Calculated properties

compound, space group, case, theory, remark, formation enthalpy [eV]
SnSi11, No. 8, "neutral Sn antisite on the Si site (site 7 of 11), Si-rich limit, 36-atom supercell", DFT-PBEsol, doubtful: it includes the strain energy of another functional's geometry, -1.2